* F2La2O7Ta2 in C2/m, no. 12: r2SCAN shifted to the HSE06 gap RI at 589 nm (close to the ab-plane normal) 1.96, refractive index at 589 nm in a direction 6° from the a axis 2.01, real part of the refractive index for E ∥ b at 589 nm 2.03
* GaN3Sr3 in R3m, no. 160: r2SCAN shifted to the HSE06 gap RI at 589 nm (polarization ⊥ c) 2.64, index of refraction for c-polarized light (589 nm) 2.23
* hedyphane (As3Ca2ClO12Pb3): r2SCAN shifted to the HSE06 gap RI at 589 nm (polarization ⊥ c) 2.00, index of refraction for c-polarized light (589 nm) 2.02; vs experimental value: refractive index 2.03 (hedyphane, single crystal, at 589 nm, in the basal plane, natural Sr-bearing sample), refractive index 2.01 (hedyphane, single crystal, at 589 nm, along c, natural Sr-bearing sample)
* F6RhTi in P-1, no. 2: r2SCAN+U shifted to the HSE06 gap refractive index at 589 nm in a direction 21° from the a axis 1.86, refractive index (589 nm, 31° from c) 1.89, refractive index n at 58° from [010] (λ = 589 nm) 1.97
* F4KMo in P-1, no. 2: r2SCAN+U shifted to the HSE06 gap refractive index at 589 nm in a direction 31° from the a axis 1.54, refractive index n at 32° from [010] (λ = 589 nm) 1.54, refractive index (589 nm, 8° from c) 1.57
* Ba2F2Se3Sn in Pnma, no. 62: r2SCAN+rVV10 shifted to the HSE06 gap refractive index along the a axis at 589 nm 2.41, real part of the refractive index for E ∥ b at 589 nm 2.45, index of refraction for c-polarized light (589 nm) 2.30
* lead bromide iodide in P3m1, no. 156: r2SCAN shifted to the HSE06 gap with spin–orbit coupling RI at 589 nm (polarization ⊥ c) 2.74, index of refraction for c-polarized light (589 nm) 2.56
* Br8In3MgNa3 in R-3m, no. 166: r2SCAN+rVV10 shifted to the HSE06 gap RI at 589 nm (polarization ⊥ c) 2.02, index of refraction for c-polarized light (589 nm) 2.12
* AgCsF3 in I4/mcm, no. 140: r2SCAN shifted to the HSE06 gap RI at 589 nm (polarization ⊥ c) 2.41, index of refraction for c-polarized light (589 nm) 3.87
* AmSbO4 in P21/c: r2SCAN shifted to the HSE06 gap refractive index at 589 nm in a direction 32° from the a axis 2.14, real part of the refractive index for E ∥ b at 589 nm 2.20, refractive index (589 nm, 43° from c) 2.20
* Cs2Cr(SO4)2·6H2O in P21/c, no. 14: r2SCAN+U shifted to the HSE06 gap refractive index at 589 nm in a direction 33° from the a axis 1.51, real part of the refractive index for E ∥ b at 589 nm 1.51, refractive index (589 nm, 17° from c) 1.52
* AgCl6Cs2V in C2/m, no. 12: r2SCAN+U+rVV10 shifted to the HSE06 gap n(589 nm, E nearly ⊥ ac) 1.83, refractive index at 589 nm in a direction 10° from the a axis 1.83, RI at 589 nm (close to the ab-plane normal) 1.93
* KBr·H2O in Pmma, no. 51: r2SCAN+rVV10 shifted to the HSE06 gap refractive index along the a axis at 589 nm 1.52, real part of the refractive index for E ∥ b at 589 nm 1.57, index of refraction for c-polarized light (589 nm) 1.56
* C22H18N4O4 in P-1, no. 2: r2SCAN+rVV10 shifted to the HSE06 gap refractive index at 589 nm in a direction 23° from the a axis 1.63, refractive index n at 20° from [010] (λ = 589 nm) 2.19, refractive index (589 nm, 28° from c) 2.25
* K2MoO8PSm in Ibca, no. 73: r2SCAN shifted to the HSE06 gap refractive index along the a axis at 589 nm 1.73, real part of the refractive index for E ∥ b at 589 nm 1.76, index of refraction for c-polarized light (589 nm) 1.73
* H2O3Sr2 in P-3m1, no. 164: r2SCAN+rVV10 shifted to the HSE06 gap RI at 589 nm (polarization ⊥ c) 1.68, index of refraction for c-polarized light (589 nm) 1.66
* Cl9Mn2NiTl3 in P-3m1, no. 164: r2SCAN+U shifted to the HSE06 gap RI at 589 nm (polarization ⊥ c) 2.05, index of refraction for c-polarized light (589 nm) 2.04
* BaF5La in P4/mmm, no. 123: r2SCAN shifted to the HSE06 gap RI at 589 nm (polarization ⊥ c) 1.59, index of refraction for c-polarized light (589 nm) 1.57
* GeMoO6Sn in P42nm, no. 102: r2SCAN shifted to the HSE06 gap RI at 589 nm (polarization ⊥ c) 2.59, index of refraction for c-polarized light (589 nm) 2.74
* LAH in I41/a, no. 88: r2SCAN+rVV10 shifted to the HSE06 gap RI at 589 nm (polarization ⊥ c) 1.95, index of refraction for c-polarized light (589 nm) 1.99
* F3Rb2 in Cmc21, no. 36: r2SCAN shifted to the HSE06 gap refractive index along the a axis at 589 nm 1.43, real part of the refractive index for E ∥ b at 589 nm 2.72, index of refraction for c-polarized light (589 nm) 1.49
* O6ScTi2V in P1, no. 1: r2SCAN+U shifted to the HSE06 gap refractive index at 589 nm in a direction 34° from the a axis 3.06, refractive index n at 40° from [010] (λ = 589 nm) 3.28, refractive index (589 nm, 26° from c) 3.32
* Ga2S5Sr2 in Pbca, no. 61: r2SCAN shifted to the HSE06 gap refractive index along the a axis at 589 nm 2.32, real part of the refractive index for E ∥ b at 589 nm 2.33, index of refraction for c-polarized light (589 nm) 2.30
* BiCuMgS3 in P21/m, no. 11: r2SCAN shifted to the HSE06 gap with spin–orbit coupling refractive index n at 589 nm for polarisation normal to (100) 3.47, real part of the refractive index for E ∥ b at 589 nm 3.61, index of refraction for c-polarized light (589 nm) 5.08